Calculated properties

When the lithium silver oxide LiAg3O2 in Ibam is calculated with DFT (r2SCAN), the ΔH_f is -0.67 eV atom⁻¹. We ran DFT (r2SCAN) on the titanium tin oxide TiSn4O10 in P-1 and found that its ΔH_f is -2.14 eV atom⁻¹. We ran r2SCAN+U on the silver manganese fluoride Ag3MnF8 in R-3 and found that its ΔH_f is -1.85 eV atom⁻¹. When the barium yttrium tungsten oxide Ba2YWO6 in C2/m is calculated with r2SCAN+U, the ΔH_f is -3.16 eV atom⁻¹. When the scandium vanadium oxide Sc7V9O24 in P1 is calculated with r2SCAN+U, the ΔH_f is -3.13 eV atom⁻¹. We ran r2SCAN+rVV10 on the bismuth magnesium fluoride Bi2MgF12 in P-1 and found that its ΔH_f is -2.40 eV atom⁻¹. We ran r2SCAN+rVV10 on MgInAlTe4 in I-4 and found that its ΔH_f is -0.65 eV atom⁻¹. We ran DFT (r2SCAN) on LaWN3 in R3c and found that its ΔH_f is -1.22 eV atom⁻¹. We ran DFT (r2SCAN) on the indium fluoride InF2 in C2/c and found that its ΔH_f is -2.50 eV atom⁻¹. We ran DFT (r2SCAN) on sodium yttrium sulfide in R-3m and found that its ΔH_f is -2.15 eV atom⁻¹. When BZBP in Pmn21 is calculated with DFT (r2SCAN), the ΔH_f is -2.83 eV atom⁻¹. We ran DFT (r2SCAN) on Ba3CaGe2O6 in P-3m1 and found that its ΔH_f is -2.62 eV atom⁻¹. When Na3AgS2 in Ibam is calculated with DFT (r2SCAN), the ΔH_f is -1.03 eV atom⁻¹. When Ca2ZnAs2 in Cmc21 is calculated with DFT (r2SCAN), the ΔH_f is -1.16 eV atom⁻¹. We ran DFT (r2SCAN) on the lithium barium zirconium fluoride LiBaZr2F11 in I4/m and found that its ΔH_f is -4.02 eV atom⁻¹. We ran DFT (r2SCAN) on Pr2Zr2O7 in Fd-3m and found that its ΔH_f is -3.73 eV atom⁻¹. We ran DFT (r2SCAN) on Ca2O6SbY in R-3 and found that its ΔH_f is -2.92 eV atom⁻¹. When the rubidium indium telluride RbInTe2 in I4/mcm is calculated with r2SCAN+rVV10, the ΔH_f is -0.90 eV atom⁻¹. We ran r2SCAN+U on the indium chromium fluoride In2CrF6 in P-1 and found that its ΔH_f is -2.58 eV atom⁻¹. When the cesium indium fluoride CsIn3F10 in Pmma is calculated with DFT (r2SCAN), the ΔH_f is -2.88 eV atom⁻¹. When the gadolinium tungsten oxide Gd2W2O9 in P21/c is calculated with DFT (r2SCAN), the ΔH_f is -2.98 eV atom⁻¹. As measured, it has a formation enthalpy of -3795 kJ/mol (298 K). We ran r2SCAN+U+rVV10 on molybdenum trichloride in P-31c and found that its ΔH_f is -1.31 eV atom⁻¹. Measurements on MoCl3 (phase not stated) find a formation enthalpy of -94 kcal/mol. When GeIn2MgN4 in I-42m is calculated with DFT (r2SCAN), the ΔH_f is -0.38 eV atom⁻¹. When the strontium palladium fluoride SrPdF5 in C2/c is calculated with DFT (r2SCAN), the ΔH_f is -2.66 eV atom⁻¹.